First-principles data

crystal; system; theory; remark; log10(k_1/s⁻¹), forward step, T = 200 °C; log10(k_1/s⁻¹), forward step, T = 300 °C; log10(k_1/s⁻¹), forward step, T = 400 °C
reaction Ir(MeCp)(chd)* → Ir(chd)* + (MeCp)* on Ir(211) precovered with 1.6 (MeCp) per nm²; 1.82 nm² cell, chd: 1,3-cyclohexadiene; harmonic transition-state theory on RPBE//rev-vdW-DF2; "an adsorbate's ring lies on the surface, and has nearly left its metal; may be too fast, as any rise to the separated fragments isn't counted; the reactant is unbound in this method, so this means little"; 13.0; 13.1; 13.1
the reaction RhCl(CO)2* → Rh(CO)2* + Cl* on Rh(111) precovered with 15.9 Zn per nm²; 1.01 nm² cell; harmonic transition-state theory on optB88-vdW//rev-vdW-DF2; "the same calculation in rev-vdW-DF2 missed its lab check on clean surfaces' barriers; it may split as it lands; may be too fast, as any rise to the separated fragments isn't counted"; 12.0; 12.1; 12.2